Computed values

amorphous In-Ga oxide (In:Ga = 2:1), In atom (bonded to 6 O; 2.62 Å from the defect) at interstitial H (charge +1; as a hydroxyl; nearest metals In at 2.6 Å, In at 2.6 Å, In at 2.9 Å, In at 3.2 Å and Ga at 3.4 Å) by HSE06 on r²SCAN geometries (remark: such values missed their lab check, which had only other elements; a learned potential made the glass) => quadrupole coupling C_Q of ¹¹⁵In -136 MHz
amorphous In-Ga-Zn oxide (In:Ga:Zn = 4:2:3), In atom (neighbours O at 2.15, 2.16, 2.17, 2.30 and 2.31 Å; H at 1.85 Å; nearest metal Ga at 3.12 Å; 1.85 Å from the defect) at an O vacancy holding two H (charge 0; as two H on metals; the missing O was bonded to 4 In; nearest metals In at 2.1 Å, In at 2.2 Å, In at 2.6 Å, In at 2.6 Å and In at 3.3 Å) by HSE06 on r²SCAN geometries (remark: such values missed their lab check, which had only other elements; a learned potential made the glass; the sign means little, as η is near 1) => quadrupole coupling C_Q of ¹¹⁵In -233 MHz, field-gradient asymmetry η 0.96
a-In–Ga–Zn–O with cation ratio In:Ga:Zn = 2:1:1, In atom (bonded to 6 O; 2.71 Å from the defect) at interstitial H (charge -1; as a hydroxyl; nearest metals Ga at 2.4 Å, In at 2.7 Å, In at 2.9 Å, Zn at 2.9 Å and In at 3.1 Å) by LAK on r²SCAN geometries (remark: such values missed their lab check, which had only other elements; a learned potential made the glass; the structure isn't a minimum in HSE06; it may ionize in a larger cell; metals trap two of the electrons, and in HSE06 such forms are almost never as stable as charge +1; includes a lasting rearrangement of the glass) => quadrupole coupling C_Q of ¹¹⁵In -94 MHz
low-density a-InGaZnO4 (ρ = 4.75 g/cm³), In atom (bonded to 4 O; to 5 O without the defect; 2.44 Å from the defect) at an O vacancy holding two H (charge 0; as two H on metals; the missing O was bonded to 2 In and 1 Ga; nearest metals Ga at 1.7 Å, In at 2.0 Å, In at 2.4 Å, Ga at 3.3 Å and Zn at 3.8 Å) by HSE06 on r²SCAN geometries (remark: such values missed their lab check, which had only other elements; a learned potential made the glass) => quadrupole coupling C_Q of ¹¹⁵In -430 MHz
amorphous In-Ga-Zn oxide (In:Ga:Zn = 1:4:1), In atom (bonded to 5 O; to 6 O without the defect; 3.66 Å from the defect) at interstitial H (charge -1; as H on metal; nearest metals Ga at 1.5 Å, Zn at 1.7 Å, Ga at 2.9 Å, Ga at 3.3 Å and Ga at 3.4 Å) by HSE06 on r²SCAN geometries (remark: such values missed their lab check, which had only other elements; a learned potential made the glass; usually not the lowest form at this charge) => quadrupole coupling C_Q of ¹¹⁵In -108 MHz
amorphous In-Ga-Zn oxide (In:Ga:Zn = 4:1:1), In atom (bonded to 5 O; 3.24 Å from the defect) at an O vacancy holding two H (charge 0; as two H on metals; the missing O was bonded to 2 In, 1 Ga and 1 Zn; nearest metals Ga at 2.0 Å, In at 2.4 Å, Zn at 2.4 Å, In at 2.5 Å and In at 3.2 Å) by LAK on r²SCAN geometries (remark: such values missed their lab check, which had only other elements; a learned potential made the glass) => quadrupole coupling C_Q of ¹¹⁵In 300 MHz
a-In–Ga–Zn–O with cation ratio In:Ga:Zn = 3:2:1, In atom (bonded to 6 O; 2.32 Å from the defect) at an O vacancy (charge 0; the missing O was bonded to 2 In and 2 Ga; nearest metals In at 1.9 Å, Ga at 2.2 Å, In at 2.3 Å, Ga at 2.4 Å and In at 2.9 Å) by LAK on r²SCAN geometries (remark: such values missed their lab check, which had only other elements; a learned potential made the glass) => quadrupole coupling C_Q of ¹¹⁵In 163 MHz
a-In–Ga–Zn–O with cation ratio In:Ga:Zn = 3:1:2, In atom (bonded to 6 O; 3.67 Å from the defect) at interstitial H (charge -1; as H on metal; nearest metals In at 1.8 Å, Ga at 2.2 Å, Zn at 2.3 Å, In at 3.1 Å and In at 3.3 Å) by HSE06 on r²SCAN geometries (remark: such values missed their lab check, which had only other elements; a learned potential made the glass; usually not the lowest form at this charge; the sign means little, as η is near 1) => quadrupole coupling C_Q of ¹¹⁵In 203 MHz
a-In2O3, In atom (bonded to 5 O; 2.72 Å from the defect) at an O vacancy (charge +2; the missing O was bonded to 3 In; nearest metals In at 2.2 Å, In at 2.6 Å, In at 2.7 Å, In at 3.4 Å and In at 3.7 Å) by HSE06 on r²SCAN geometries (remark: such values missed their lab check, which had only other elements; a learned potential made the glass; includes a lasting rearrangement of the glass) => quadrupole coupling C_Q of ¹¹⁵In 252 MHz
amorphous In-Zn mixed oxide with a molar In-to-Zn ratio of 5:1, In atom (bonded to 5 O and 1 H; to 6 O without the defect; 1.95 Å from the defect) at an O vacancy holding two H (charge +2; as one H on metal and a hydroxyl; the missing O was bonded to 4 In and 1 Zn; nearest metals Zn at 2.0 Å, In at 2.3 Å, In at 2.6 Å, In at 2.7 Å and In at 2.8 Å) by r²SCAN (remark: such values missed their lab check, which had only other elements; a learned potential made the glass) => quadrupole coupling C_Q of ¹¹⁵In -105 MHz, field-gradient asymmetry η 0.64
a-In–Ga–Zn–O with cation ratio In:Ga:Zn = 10:1:1, In atom (bonded to 6 O at 2.12 to 2.21 Å), quenched, defect-free, sample ID 3 by r²SCAN (remark: such values missed their lab check, which had only other elements; a learned potential made the glass) => quadrupole coupling C_Q of ¹¹⁵In 72 MHz, field-gradient asymmetry η 0.74
amorphous In-Ga mixed oxide with a molar In-to-Ga ratio of 1:1, In atom (bonded to 5 O; 3.68 Å from the defect) at an O vacancy holding one H (charge -1; as H on metal; the missing O was bonded to 1 In and 2 Ga; nearest metals Ga at 1.9 Å, Ga at 2.1 Å, In at 2.2 Å, In at 3.5 Å and Ga at 3.7 Å) by LAK on r²SCAN geometries (remark: such values missed their lab check, which had only other elements; a learned potential made the glass; metals trap two of the electrons, and in HSE06 such forms are almost never as stable as charge +1) => quadrupole coupling C_Q of ¹¹⁵In 292 MHz